Calculated properties

Task: estimate the DFT (PBE) result for the (010) surface of Na2SeO4 [Fddd] (5.2 Å film).
Answer: electron affinity 3.31 eV

Q: What does DFT (PBEsol) give for an isolated sheet of InTe [P-6m2, no. 187] (1 layer)?
A: The electron affinity is 3.95 eV.

Q: What does r2SCAN meta-GGA give for an isolated sheet of BiSbSe₃ [R3m, no. 160] (2 layers) (remark: doubtful)?
A: The electron affinity is 4.90 eV.

Q: What does DFT-LDA give for the AlN(10-10) surface (5.4 Å film)?
A: The electron affinity is 3.45 eV.
When AlN (P63mc) is measured, the electron affinity is 1.9 eV.

Q: What does HSE06@PBE give for an isolated sheet of In₂SeS [R3m, no. 160] (3 layers) (remark: doubtful)?
A: The electron affinity is 4.86 eV.

Task: estimate the DFT (PBEsol) result for the MgHf₂O₅(0 0 1) surface [Cmcm, no. 63] (15.5 Å film).
Answer: electron affinity 1.75 eV

Q: What does r2SCAN+D3(BJ) give for an isolated sheet of GaS [R-3m, no. 166] (1 layer)?
A: The electron affinity is 3.60 eV.

Q: What does PBEsol+D3(BJ) give for the MgZnSe₂(10-10) surface [R-3m, no. 166] (4.4 Å film)?
A: The electron affinity is 4.55 eV.

Q: What does DFT-LDA give for an isolated sheet of WMo₂S₆ [Cm, no. 8] (2 layers) (remark: doubtful)?
A: The electron affinity is 4.40 eV.

Task: estimate the rev-vdW-DF2 result for the alpha-Ga₂O₃(0001) surface (9.0 Å film).
Answer: electron affinity 4.15 eV
When Ga2O3 (C2/m) is measured, the electron affinity is 4 eV (approximate).

Q: What does DFT (PBE) give for the (001) surface of SrCuO2 [Cmcm] (8.0 Å film)?
A: The electron affinity is 3.39 eV.

Task: estimate the HSE06@PBE result for the (010) surface of CdZnSSe [Pmc21] (14.1 Å film).
Answer: electron affinity 4.01 eV